With r2SCAN+rVV10, we obtain for a Ga atom (in C2H6Ga; bonded to 2 C, and to 2 O of the surface) of reacted GaMe3 (split into C2H6Ga (on O) and CH3 (on Al)) on bare, unpassivated amorphous Al₂O₃ (adsorbed at an areal density of 0.90/nm²) (remark: one small patch, and a learned potential made the glass; other products may be lower) a distance from Ga to its nearest bonded C neighbour of 1.94 Å, a d_max(Ga–C) of 1.95 Å, a shortest adsorbate–surface Ga–O distance of 1.92 Å, a longest Ga–O bond length to the surface of 2.23 Å and a height relative to the topmost heavy atom of the surface before adsorption of 1.2 Å.